First-principles data

Ir(111) with one Ir atom 4.4 Å below the surface replaced by Mo by rev-vdW-DF2 (remark: this method missed its lab check on pure metals) -> E_sub (Mo replacing Ir, solid Mo and Ir as references) -1.28 eV